Sn₅GaAu₄ in No. 71; r2SCAN; reflectance (λ = 450 nm) 68 %; reflectance (λ = 550 nm) 72 %; reflectance (λ = 633 nm) 76 %; reflectance (λ = 650 nm) 77 %